First-principles data

| formula | space group | system | theory | remark | formation energy per atom [eV atom⁻¹] | measured |
|---|---|---|---|---|---|---|
| Al3Co4Fe | P4/mmm | - | HSE06 | doubtful: it includes the strain energy of another functional's geometry | -0.47 | - |
| Y2La2Ba3O9 | R3 | - | SCAN | doubtful: it includes the strain energy of another functional's geometry | -3.49 | - |
| NbTa3B4 | Pm-3m | - | PBEsol | - | -0.66 | - |
| AlRu3NbTi | Amm2 | - | PBEsol | - | -0.62 | - |
| Pt3TeS2Se3 | Cm | free-standing 2D crystal, 1 layer | rVV10 | - | -0.24 | - |
| Pt3Mg4 | R-3m | - | r2SCAN+SOC | - | -0.76 | - |
| MgAs2 | Pna21 | - | vdW-DF-cx | doubtful: it includes the strain energy of another functional's geometry | -0.24 | - |
| In3Al2P2N2As | Pm | - | r2SCAN | - | -0.35 | - |
| Sc6Sn2O | Fm-3m | - | r2SCAN | - | -1.12 | - |
| Pd4In3Al | P4/mmm | - | SevenNet-0 (machine-learned potential) | - | -0.62 | - |
| InOsO4 | P21/c | - | SCAN+rVV10 | doubtful: it includes the strain energy of another functional's geometry | -1.37 | - |
| BiScO3 | P21/c | - | r2SCAN | - | -2.52 | - |
| GaAlIn4As2Sb4 | C222 | - | HSE06 | doubtful: it includes the strain energy of another functional's geometry | 0.01 | - |
| Li2NaCs2Br5 | C2/m | - | HSE06 | - | -1.84 | - |
| CuPdSc | Cmcm | - | r2SCAN+D3(BJ)-ATM | - | -0.60 | - |
| cubic Ca3PCl3 | - | - | r2SCAN | - | -2.30 | - |
| AlPtCaSr | R3m | - | r2SCAN | - | -0.72 | - |
| Fe6GaGe | Fm-3m | - | PET-OMat-S (machine-learned potential) | - | -0.12 | - |
| tungsten(VI) dichloride dioxide | Cc | - | LDA | doubtful: it includes the strain energy of another functional's geometry | -1.84 | WO2Cl2 (phase not stated): formation enthalpy = -780 kJ/mol (298 K) |
| Zn4HgSeTe4 | P1 | - | r2SCAN | - | -0.53 | - |
| Rb2MgCl2Br2 | I4/mmm | - | SCAN | doubtful: it includes the strain energy of another functional's geometry | -2.15 | - |
| Sc8AsP3Se4 | R-3m | - | r2SCAN | - | -1.85 | - |
| IrNaRb2Br6 | P-3m1 | - | PET-OMAD-S (machine-learned potential) | - | -1.25 | - |
| SrCaS4 | P4/nbm | - | r2SCAN | - | -1.61 | - |
| NiTi2 | Fd-3m | - | optB88-vdW | doubtful: it includes the strain energy of another functional's geometry | -0.29 | formation enthalpy = -80.8 kJ/mol (cubic, 298 K) |
| TcRb2Cl2I4 | C2/m | - | PBEsol | - | -1.01 | - |
| Ag7Pd2 | P-62m | - | LDA | doubtful: it includes the strain energy of another functional's geometry | 0.04 | - |
| Al2RhTa | P4/mmm | - | SOGGA | doubtful: it includes the strain energy of another functional's geometry | -0.64 | - |
| Ni2SnSe3 | P-3m1 | - | r2SCAN | - | -0.33 | - |
| InSiS3 | P-31m | - | r2SCAN | doubtful: it includes the strain energy of another functional's geometry | -0.74 | - |
| Ga2Pt2ScCa | P-3m1 | - | PET-OMAD-S (machine-learned potential) | - | -0.96 | - |
| In3Se2S2 | Imma | - | rSCAN | doubtful: it includes the strain energy of another functional's geometry | -0.63 | - |